DFT results

Task: estimate the r²SCAN + spin-orbit coupling result for hole-type charge carriers in C2H5LiS in P21/c.
Answer: Seebeck coefficient at 900 K (doping 1e+18 per cm³) 796 μV/K, Seebeck coefficient at 900 K (doping 1e+19 per cm³) 597 μV/K, Seebeck coefficient at 900 K (doping 1e+20 per cm³) 398 μV/K and Seebeck coefficient at 900 K (doping 1e+21 per cm³) 194 μV/K